According to SOGGA, a thin (11-20)-oriented layer of RbCrVCl6 (thickness ≈ 9 Å) has a maximum local spin moment of 3.286 μB.
At the HLE16 level, Mg26MnSe27 (space group F-43m, cubic) shows a maximum local spin moment of 4.577 μB.
At the r2SCAN level, CaPuO4(11-20) (space group R-3m, rhombohedral) (7.7 Å slab) shows a maximum local spin moment of 2.659 μB.
According to AM05, UWB4 (space group Cmmm) (remark: doubtful) has a maximum local spin moment of 0.409 μB.
At the LDA level, the (100) surface of CsCaMnCl6 (space group C2) (3.5 Å film) shows a maximum local spin moment of 3.670 μB.
At the r2SCAN+rVV10 level, Mo_Cr (site 3 of 3) in Ba5Cr5O14 (space group P-3m1, trigonal) (1-in-5 replacement) (remark: not the ground state) shows a maximum local spin moment of 2.523 μB.
According to rVV10, H4MnPO5F (space group P-1, triclinic) has a maximum local spin moment of 4.363 μB.
At the HSE12s level, PbSb2O6-type manganese antimonate(11-20) (10.4 Å slab) shows a maximum local spin moment of 4.523 μB.
At the TASK level, scheelite cerium niobate(001) (5.6 Å slab) shows a maximum local spin moment of 0.993 μB.
At the HISS level, Ba2CaRuO6(110) (space group Fm-3m, cubic) (11.7 Å slab) (remark: not the ground state) shows a maximum local spin moment of 1.910 μB.
According to PBEsol, neutral Va_O (site 3 of 5) in BaUSi2O8 (space group Cmcm, orthorhombic) (24-atom supercell) (remark: doubtful: differences from other cells or methods may come from unequal k-meshes, smearings or other settings) has a maximum local spin moment of 1.129 μB.
According to AK13, Mn2InTaO6 (space group R3, rhombohedral) has a maximum local spin moment of 4.595 μB.